monoclinic Tl4In8SnSi2Te19 (space group C2), temperature: 300; r2SCAN+rVV10; LTC in the direction of easiest heat flow at room temperature from the phonon Boltzmann equation at the r2SCAN level 0.32 W m⁻¹ K⁻¹; average LTC at room temperature excluding isotope scattering, from r2SCAN Boltzmann transport calculations 0.26 W m⁻¹ K⁻¹; four-phonon scattering fraction for heat-carrying modes at room temperature from the Boltzmann transport equation with r2SCAN 14.6 %; r2SCAN BTE mean free path Λ50 at 50% thermal conductivity accumulation at room temperature 28.2 nm; κ_lat along the a axis at room temperature from the phonon Boltzmann equation in r2SCAN 0.31 W m⁻¹ K⁻¹; κ_lat,b (300 K, BTE, r2SCAN) 0.23 W m⁻¹ K⁻¹